DFT results

Compound	Case	Theory	Remark	Energy of mixing from MgSn3O4 and ZnSn3O4 as such sheets [meV/atom]
MgZnSn6O8	2D form	LAK	doubtful: it includes the strain energy of another functional's geometry	2.004